We ran HSE06 on niobium trisulfide-I and found that its calculated direct gap E_g^dir is 1.40 eV. Experiment gives NbS3 (type II, P21/m) a band gap of 0.38 eV (Peierls (CDW) gap 2Δ, below the Peierls transition, resistivity).

When BaSrErTaO6 (No. 8) is calculated with HSE06 (remark: 4f levels left out), the calculated direct gap E_g^dir is 5.37 eV and the calculated band gap including spin-orbit coupling is 5.21 eV.

We ran HSE06 on Cu3Ta7O19 (P63/m) and found that its calculated direct gap E_g^dir is 2.65 eV.

We ran HSE06 on Mg2Si5O12 (No. 21) and found that its calculated direct gap E_g^dir is 6.58 eV.

We ran HSE06 on Cu2HgSiTe4 (No. 82) and found that its calculated direct gap E_g^dir is 1.03 eV.

When MgNiO3 (No. 148) is calculated with r²SCAN, the calculated direct gap E_g^dir is 1.73 eV.

When CuNbN2 (No. 166) is calculated with HSE06, the calculated direct gap E_g^dir is 1.46 eV.

We ran HSE06 on orthorhombic lithium superoxide and found that its calculated direct gap E_g^dir is 2.41 eV, its calculated density is 2.29 g/cc and its E_compound − E_competing phases is 64 meV per atom.